PBEsol run on MgCu2SiS4 (I-42m, #121) finished: me* = 0.23 m₀